DFT results

## double perovskite MnNiTl2O6
HSE06 results
net spin moment: 0.5 μB per atom

## AlGaZn2Pd4 in R-3m, #166
r²SCAN+rVV10 results
D_calc: 9.69 g/cm3
energy relative to competing phases: 22 meV atom⁻¹
energy of cohesion: 4.15 eV atom⁻¹
DOS at the Fermi level: 0.34 per eV per atom